DFT results

bare Ru(0001) vs. a-Al2O3 (7.2 OH/nm²), initial uptake of tricarbonyl(trimethylenemethane)ruthenium after the inhibitor aniline (100 Pa; a layer with a one-molecule gap in each cell wherever it stays), under 10 Pa of precursor; transition-state theory on optB88-vdW//r2SCAN+rVV10 (no better than guessing on published processes) (remark: r2SCAN+rVV10 missed its lab check on sticking probabilities; first steps on ideal surfaces, not a film's selectivity; one patch of a glass that a learned potential made; the limits are for a further step that takes 1 s or no time; the slab has a lower form; this approach missed its lab check on selectivity; uptake on Ru(0001) may be too high); lower bound on the uptake rate on Ru(0001) relative to that on Al2O3 at 150 °C, as log10: 6.6; upper limit of the log10 uptake-rate ratio Ru(0001)/Al2O3 at 150 °C: 9.9